Q: What does r²SCAN+rVV10 give for Rb2HCl (R-3m)?
A: The nearest neighbours (Rb–H) is 3.04 Å and the nearest neighbours (Rb–Cl) is 3.24 Å.

Q: What does r²SCAN give for Fe<sub>8</sub>NbTa<sub>3</sub> (#160)?
A: The nearest neighbours (Fe–Fe) is 2.42 Å, the nearest neighbours (Ta–Fe) is 2.83 Å and the nearest neighbours (Nb–Fe) is 2.85 Å.

Q: What does r²SCAN give for Ni<sub>5</sub>Hf (#191)?
A: The nearest neighbours (Ni–Ni) is 2.34 Å and the nearest neighbours (Hf–Ni) is 2.70 Å.

Q: What does r²SCAN+rVV10 give for AgBa<sub>4</sub>Te<sub>3</sub> (#47)?
A: The nearest neighbours (Ag–Ba) is 3.48 Å and the nearest neighbours (Ba–Te) is 3.48 Å.

Q: What does r²SCAN give for Ru<sub>4</sub>MgSc<sub>5</sub> (#123)?
A: The nearest neighbours (Sc–Ru) is 2.68 Å and the nearest neighbours (Mg–Mg) is 3.22 Å.

Q: What does r²SCAN give for Cu<sub>9</sub>Mn<sub>3</sub>La<sub>2</sub>As<sub>7</sub> (#174)?
A: The nearest neighbours (Cu–As) is 2.43 Å, the nearest neighbours (Mn–As) is 2.60 Å and the nearest neighbours (La–As) is 3.08 Å.

Task: estimate the r²SCAN+rVV10 result for Bi<sub>4</sub>AuPd (#140).
Answer: nearest neighbours (Pd–Bi) 3.01 Å and nearest neighbours (Au–Bi) 3.08 Å

Task: estimate the r²SCAN result for Au<sub>5</sub>Cu<sub>4</sub>Mn (#123).
Answer: nearest neighbours (Cu–Au) 2.67 Å and nearest neighbours (Mn–Au) 2.75 Å

Q: What does r²SCAN give for ScMg<sub>2</sub>Se<sub>3</sub> (#12)?
A: The nearest neighbours (Mg–Se) is 2.72 Å and the nearest neighbours (Sc–Se) is 2.74 Å.

Task: estimate the r²SCAN+rVV10 result for Cd<sub>3</sub>PbCl<sub>8</sub> (#166).
Answer: nearest neighbours (Cd–Cl) 2.64 Å and nearest neighbours (Pb–Cl) 2.86 Å

Task: estimate the r²SCAN result for InAu<sub>5</sub>Ag<sub>5</sub> (#2).
Answer: nearest neighbours (Ag–In) 2.75 Å, nearest neighbours (Au–In) 2.75 Å, nearest neighbours (Ag–Ag) 2.76 Å and nearest neighbours (Au–Au) 2.76 Å

Task: estimate the r²SCAN result for RhCs<sub>3</sub>F<sub>7</sub> (#127).
Answer: nearest neighbours (Rh–F) 1.90 Å and nearest neighbours (Cs–F) 2.96 Å

Q: What does r²SCAN give for PbRb<sub>2</sub>P<sub>2</sub>O<sub>7</sub> (#15)?
A: The nearest neighbours (P–O) is 1.51 Å, the nearest neighbours (Pb–O) is 2.53 Å and the nearest neighbours (Rb–O) is 2.85 Å.

Task: estimate the r²SCAN+rVV10 result for TaVTe3 (C2/m).
Answer: nearest neighbours (V–Te) 2.66 Å and nearest neighbours (Ta–Te) 2.78 Å

Task: estimate the r²SCAN+rVV10 result for HgPbI<sub>2</sub> (#160).
Answer: nearest neighbours (Pb–I) 3.23 Å and nearest neighbours (Hg–I) 3.85 Å

Task: estimate the r²SCAN+U+rVV10 result for C<sub>2</sub>H<sub>6</sub>MnO<sub>6</sub>S (#70).
Answer: nearest neighbours (H–O) 0.98 Å, nearest neighbours (H–C) 1.09 Å, nearest neighbours (O–S) 1.48 Å and nearest neighbours (Mn–O) 2.16 Å